amorphous WO3 with 4.1 OH/nm² (model of the native oxide on W), MoO2Cl2 adsorbed, simulation cell cross-section 1.46 nm² by r²SCAN+rVV10 (remark: one patch of a glass that a learned potential made) -> change in the cell's dipole moment on adsorption (positive if its positive end points outward) -0.28 e Å, zero-point correction to the adsorption energy 0.02 eV, harmonic entropy of adsorption (250 °C, 1 bar) -171 J/(mol K)
amorphous TiO2 surface with an OH density of 4.1 nm⁻², H2O adsorbed on a full inhibitor layer of trimethoxy(propyl)silane (bound by Si(nPr)(OMe)3 + H* → SiC5H13O2* + CH4O; 2.0 per nm²), simulation cell cross-section 1.46 nm² by r²SCAN+rVV10 (remark: one patch of a glass that a learned potential made; the reference surface relaxed to a lower form) -> change in the cell's dipole moment on adsorption (positive if its positive end points outward) 0.11 e Å, zero-point correction to the adsorption energy 0.11 eV, harmonic entropy of adsorption (250 °C, 1 bar) -146 J/(mol K)
dried amorphous SiO2, with strained, exposed Si and 1.4 free OH per nm², (dimethylamino)trimethylsilane adsorbed, 1.45 nm² cell by r²SCAN+rVV10 (remark: one patch of a glass that a learned potential made; the slab has a lower form) -> change in the cell's dipole moment on adsorption (positive if its positive end points outward) 0.99 e Å, zero-point correction to the adsorption energy 0.13 eV, harmonic entropy of adsorption (250 °C, 1 bar) -225 J/(mol K)
clean (110) facet of Mo, H2 adsorbed on a full inhibitor layer of methoxytrimethylsilane (bound by SiMe3(OMe) → SiC4H11O* + ½ H2; 2.6 per nm²), simulation cell cross-section 1.54 nm² by r²SCAN+rVV10 (remark: the adsorbed molecule has a nearly broken bond) -> change in the cell's dipole moment on adsorption (positive if its positive end points outward) 0.01 e Å, change in work function on adsorption -0.01 eV, zero-point correction to the adsorption energy 0.07 eV, harmonic entropy of adsorption (250 °C, 1 bar) -108 J/(mol K)
clean (111) facet of Cu, acetone adsorbed, simulation cell cross-section 0.88 nm² by r²SCAN+rVV10 -> change in the cell's dipole moment on adsorption (positive if its positive end points outward) 0.67 e Å, change in work function on adsorption -1.36 eV, zero-point correction to the adsorption energy 0.01 eV, harmonic entropy of adsorption (250 °C, 1 bar) -142 J/(mol K)
TiN(111), with a full layer of O in the places of the next N, and H on one O in three, trimethoxy(propyl)silane adsorbed, 0.93 nm² cell by r²SCAN+rVV10 (remark: includes a surface proton's move) -> change in the cell's dipole moment on adsorption (positive if its positive end points outward) 0.42 e Å, change in work function on adsorption -0.83 eV, zero-point correction to the adsorption energy 0.06 eV, harmonic entropy of adsorption (250 °C, 1 bar) -217 J/(mol K)
a-Si3N4 slab terminated by NH2 (4.3 nm⁻²) and NH (4.3 nm⁻²), benzaldehyde adsorbed, simulation cell cross-section 1.16 nm² by r²SCAN+rVV10 (remark: one patch of a glass that a learned potential made; the slab has a lower form) -> change in the cell's dipole moment on adsorption (positive if its positive end points outward) -0.13 e Å, zero-point correction to the adsorption energy 0.04 eV, harmonic entropy of adsorption (250 °C, 1 bar) -174 J/(mol K)
amorphous Al2O3 with 7.2 OH per nm², SnCl4 adsorbed, 1.11 nm² cell by r²SCAN+rVV10 (remark: one patch of a glass that a learned potential made; the slab has a lower form) -> change in the cell's dipole moment on adsorption (positive if its positive end points outward) -0.64 e Å, zero-point correction to the adsorption energy 0.05 eV, harmonic entropy of adsorption (250 °C, 1 bar) -187 J/(mol K)
H-passivated 4H-SiC(0001) with one H atom per top-layer Si, (dimethylamino)trimethylsilane adsorbed, simulation cell cross-section 0.98 nm² by r²SCAN+rVV10 (remark: on the hexagonally stacked one of this polytype's two terraces) -> change in the cell's dipole moment on adsorption (positive if its positive end points outward) 0.08 e Å, zero-point correction to the adsorption energy 0.01 eV, harmonic entropy of adsorption (250 °C, 1 bar) -161 J/(mol K)
clean (0001) facet of Ru, NH3 adsorbed on a full inhibitor layer of (dimethylamino)trimethylsilane (bound by SiMe3(NMe2) → SiC5H14N* + ½ H2; 1.9 per nm²), simulation cell cross-section 1.57 nm² by r²SCAN+rVV10 -> change in the cell's dipole moment on adsorption (positive if its positive end points outward) 0.16 e Å, change in work function on adsorption -0.20 eV, zero-point correction to the adsorption energy 0.12 eV, harmonic entropy of adsorption (250 °C, 1 bar) -150 J/(mol K)
unpassivated, adsorbate-free p(2x2) Si(100) with asymmetric surface dimers, PCl3 adsorbed, simulation cell cross-section 1.18 nm² by r²SCAN+rVV10 -> change in the cell's dipole moment on adsorption (positive if its positive end points outward) 0.36 e Å, zero-point correction to the adsorption energy 0.03 eV, harmonic entropy of adsorption (250 °C, 1 bar) -168 J/(mol K)
model of the native oxide film on cobalt, wurtzite CoO(0001) with bridging OH at a surface density of 5.7 nm⁻², tricarbonyl(2,3-dimethylbutadiene)ruthenium adsorbed, simulation cell cross-section 1.40 nm² by r²SCAN+rVV10 -> change in the cell's dipole moment on adsorption (positive if its positive end points outward) 0.07 e Å, zero-point correction to the adsorption energy 0.01 eV, harmonic entropy of adsorption (250 °C, 1 bar) -189 J/(mol K)